DFT results

Within LC-ωPBE-D3(BJ)/SMD//B3LYP-D4 with no outer waters, the conversion of [WO₂(C₂O₄)(OH)₂]²⁻ and C₂H₂O₄ to [WO₂(C₂HO₄)(C₂O₄)(OH)]²⁻ and H₂O in the aqueous phase (ligand, in any protonation state: oxalate) (remark: not checked against measurements, and ωB97M-V/SMD's mean absolute error on binding constants is 9.3 log units) is found to have a decadic logarithm of K_eq at 25 °C of 5.8.

Within PBE0-D3(BJ)/SMD//B3LYP-D4 with 12 explicit outer waters, the substitution step from [Zr(OH)₄(H₂O)₂] + C₇H₆O₂ to [Zr(C₇H₅O₂)(OH)₃(H₂O)₂] + H₂O in water (ligand, in any protonation state: benzoate) (remark: not checked against measurements, and ωB97M-V/SMD's mean absolute error on binding constants is 2.5 log units) is found to have a decadic logarithm of K_eq at 25 °C of 3.5.